DFT results

Hf2Pt3 (space group I4/mmm) / r2SCAN (remark: without LO-TO splitting) / highest-frequency Γ mode without LO–TO splitting 174 cm⁻¹
Mg4ZnAl (space group I422) / PET-OMAD-S (machine-learned potential) (remark: without LO-TO splitting) / highest-frequency Γ mode without LO–TO splitting 315 cm⁻¹